Computed values

1. PbSi3O8 [Immm]: r2SCAN meta-GGA (remark: doubtful: the cell and its end members may not have kept one structure) mixing energy relative to PbO2 and SiO2 in the P42/mnm structure 221.6 meV atom⁻¹